Simulation summary

| Compound | Symmetry | System | Functional | Density of states within about 0.2 eV of the Fermi energy [states/eV per atom] | Spin polarisation near the Fermi level [%] | Maximum local spin moment [Bohr magnetons] |
|---|---|---|---|---|---|---|
| RhCoPt2 (11-20) surface | R-3m, No. 166 | d_slab = 6.7 Å | HSEsol | 0.348 | -28.74 | 2.387 |
| Fe2CoNi3 | P-3m1 | - | r2SCAN | 0.886 | -69.66 | 2.773 |